Computed values

We ran LDA on LiBGeO₄ (I4̄) (pressure: 6 GPa) and found that its theoretical band gap is 4.83 eV.